- Ru(acac)3 adsorbed on Ru(0001), with a quarter layer of O in hcp hollows (2×2), associative (non-dissociative) adsorption at 0.57 nm⁻²: vdW-DF2 (remark: partly dissociated, with a bond stretched by over 18%) shortest bond from adsorbate Ru to surface O 2.05 Å
- (2,4-dimethylpentadienyl)(ethylcyclopentadienyl)ruthenium adsorbed on bare α-MoO3(010), coverage 0.77 per nm², intact: r²SCAN+rVV10 (remark: electrons probably enter the slab's conduction band, so it's sensitive to the cell and method) shortest bond from adsorbate Ru to surface O 2.02 Å, largest change in Ru-C bond length on adsorption 0.113 Å, largest change in C-C bond length on adsorption -0.038 Å